Calculated properties

## FeCo2 (001) (Cmcm, No. 63), 6.1 Å film
DFT-PBEsol results
avg. NN distance r_NN: 2.420 Å
distance between the top and bottom atomic planes of the slab: 4.207 Å
closest atom–atom distance: 2.390 Å

## AlGa5As6 (010) (Cm, No. 8), 12.2 Å film
DFT-PBE results
valence band maximum below the vacuum level: 5.0 eV

## SrLi4CTe (11-20) (R3m, No. 160), 10.6 Å film
DFT-HSE06 results
remark: doubtful: the cells may differ in a second way, such as a distortion that only some of them made, so their differences needn't come from the stated change
theoretical bandgap: 0.5 eV

## calcium dichloride, film with its surfaces parallel to the (001) planes, about 10 Å thick, with Mg for the outermost Ca
HSE06@PBE results
electron affinity χ: 2.1 eV

## WMoSTe3 (P3m1), neutral W-on-Te antisite (site 2 of 3), 24-atom cell
rev-vdW-DF2 results
theoretical largest energy gap near the Fermi level: 0.278 eV
theoretical energy separation between the highest filled and lowest empty states: 0.000 eV

## Bi2Te3 (R-3m), sheet, 3 layers
vdW-DF-cx results
valence band maximum below the vacuum level: 4.9 eV
measured: Bi2Te3 (R-3m): ionisation energy = 5.3 eV (photoemission threshold)

## In2Si2O7 (C2/m), neutral Si vacancy, 33-atom cell, from the pure elements
DFT-PBEsol results
defect formation enthalpy ΔH_f: 15.5 eV

## YSi2 (P6/mmm), neutral C interstitial, 24-atom cell, Y-rich
PW91 results
remark: doubtful: it includes the strain energy of another functional's geometry
defect formation enthalpy ΔH_f: 1.7 eV